First-principles data

Within r2SCAN+rVV10, monoclinic UAcRb₂Te₄ (P2/m, monoclinic) is found to have an effective mass of electrons of 0.53 mₑ. Within r²SCAN, KNaTeO3 (P-3) is found to have an effective mass of electrons of 1.60 mₑ. tetragonal Y₂YbS₄ (I-42d, tetragonal) was studied in r²SCAN, where its effective mass of electrons equals 0.63 mₑ. monoclinic Ta₂Nd₂O₇Cl₂ (C2/m, monoclinic) was studied in r²SCAN, where its effective mass of electrons equals 3.10 mₑ. rhombohedral ScY₃S₆ (R-3, rhombohedral) was studied in r²SCAN, where its effective mass of electrons equals 2.30 mₑ. Within r2SCAN+rVV10, triclinic C₁₈H₃₆Cl₄N₈O₆Pt (P-1, triclinic) is found to have an effective mass of electrons of 40.00 mₑ. monoclinic NiPSe₃ (C2/m, monoclinic) was studied in r2SCAN+rVV10, where its effective mass of electrons equals 1.80 mₑ. monoclinic NpSr₂Cs₂O₆ (C2/m, monoclinic) was studied in r²SCAN, where its effective mass of electrons equals 20.00 mₑ. Within r2SCAN+rVV10, monoclinic Rb₂CsBP₂ (C2/c, monoclinic) is found to have an effective mass of electrons of 0.56 mₑ. Within r²SCAN, tetragonal Eu₂GeMoO₈ (I-4, tetragonal) is found to have an effective mass of electrons of 11.00 mₑ. Within r2SCAN+rVV10, rhombohedral Cs₈I₃Br₅ (R-3m, rhombohedral) is found to have an effective mass of electrons of 0.38 mₑ. orthorhombic NpYLiS₄ (Imma, orthorhombic) was studied in r2SCAN+rVV10, where its effective mass of electrons equals 8.90 mₑ.